Calculated properties

With HSE06, we obtain for an O atom (bonded to 2 Si at 1.55 to 1.67 Å with an angle of 151°; 1.5 Å from the defect's centre; 5.7 Å into the amorphous SiO2 from the interface) at a Si dangling bond (backed by three O) (charge +1; 5.7 Å into the amorphous SiO2 from the interface) in a stack of nitrided SiO$_2$ layer on (110)-oriented Si (remark: one small model of the interface) an intrinsic-atomic-orbital (IAO) charge of O (ground state) of -0.88 e.
With HSE06, we obtain for an O atom (bonded to 3 Hf at 2.04 to 2.11 Å; 4.2 Å from the defect's centre; 1.6 Å into the amorphous HfO2 from the interface) at interstitial H (charge +1; 4.6 Å into the amorphous HfO2 from the interface) in a stack of amorphous HfO2 on amorphous SiO2 (remark: one small model of the interface) an intrinsic-atomic-orbital (IAO) charge of O (ground state) of -0.76 e.